formula & case & theory & remark & ²H quadrupole coupling constant C_Q [MHz] & electric-field-gradient (EFG) asymmetry η \\
\hline
underdense amorphous InGaZnO4 of density 4.75 g/cm³ & H atom (of a hydroxyl; nearest O at 0.972 and 2.32 Å; its O has Zn at 1.91 Å (which has 3 O), Ga at 1.95 Å (4 O)) at interstitial H (charge +1; as a hydroxyl; nearest metals Zn at 2.4 Å, Ga at 2.5 Å, Zn at 2.7 Å, Zn at 3.3 Å and Zn at 3.3 Å) & LAK on r2SCAN geometries & such values missed their lab check, which had only other elements; a learned potential made the glass; includes a lasting rearrangement of the glass & 0.280 & 0.07 \\